Computed values

Compound  Space group  Case  Theory  Remark  Smallest-magnitude principal value of the ²⁹Si hyperfine tensor [MHz]  Median-magnitude eigenvalue of A(²⁹Si) [MHz]  ²⁹Si principal hyperfine coupling constant of largest magnitude [MHz]
diamond cubic Si  -  substitutional Fe impurity (Fe_{Si}), charge 0, spin 2, about Cs symmetry, nucleus: Si with 4 Si at 2.34 to 2.36 Å, 3.87 Å from the atom with the most spin, mean of 2 alike  HSE06  the isotropic part lacks core polarization  -3.01  -3.15  -5.50
quartz (SiO₂)  P3₂21, #154  P–vacancy defect pair (P_{Si}–V_{Si}), charge 0, spin 1/2, about C1 symmetry, nucleus: Si with 4 O at 1.60 to 1.61 Å, 4.16 Å from the atom with the most spin  HSE06  the isotropic part lacks core polarization  -0.39  -0.42  -1.16
4H-SiC  -  N–N defect pair (N_{C}–Nᵢ), 4H polytype, charge +1, spin 1/2, on the quasi-cubic site of C, about Cs symmetry, nucleus: Si with 4 C at 1.80 to 1.88 Å, 1.8 Å from the atom with the most spin, mean of 2 alike  HSE06  the isotropic part lacks core polarization  33.1  33.7  36.3
β-Si3N4  P63/m  interstitial H next to interstitial O, charge 0, spin 1/2, about C1 symmetry, nucleus: Si with 4 N at 1.72 to 1.74 Å, 3.04 Å from the atom with the most spin  HSE06  this charge is never the stable one; the isotropic part lacks core polarization  1.40  2.62  2.64